Calculated properties

InNbF6 (Fm-3m) was studied in PBEsol, where its formation energy from the elements equals -2.81 eV/atom.
Within r2SCAN, GaB4P4Sb (Imm2) is found to have a density of electronic states g(E) within roughly 0.2 eV on either side of the Fermi level of 0.023 states/eV per atom, a GH of 113.2 GPa, an E_VRH of 264.3 GPa, a ν (Hill average) of 0.167, an empirical Vickers hardness estimate of 17.09 GPa and a polycrystalline longitudinal sound velocity of 8.277 km/s.
Within r2SCAN, V5RhZn2 (P-4m2) is found to have a calculated density of 7.687 g cm⁻³, an average distance from each atom to its closest neighbor of 2.415 Å, an a-axis length of 4.687 Å, a c lattice constant of 4.803 Å and an average nearest-neighbor distance at the 12-coordinate Zn site of 2.642 Å.
Within PET-OMAD-S (machine-learned potential), Sc4CuAg3 (Im-3m) is found to have a bulk modulus K of 87 GPa.
La4Cu3Ge (Pmm2) was studied in PBEsol, where its density of electronic states g(E) within roughly 0.2 eV on either side of the Fermi level equals 1.103 states/eV per atom.
ZrReSi (P-62m) was studied in r²SCAN+D3(BJ)-ATM+SOC, where its density of electronic states g(E) within roughly 0.2 eV on either side of the Fermi level equals 0.276 states/eV per atom.
Within optB88-vdW, AuIn2 (P4/mmm) is found to have a density of electronic states g(E) within roughly 0.2 eV on either side of the Fermi level of 0.362 states/eV per atom.
Within LC-ωPBE+SOC, PtCl3I (C2/m) (biaxially strained by +1.2% in the (001) plane) is found to have a calculated min. direct gap of 6.087 eV.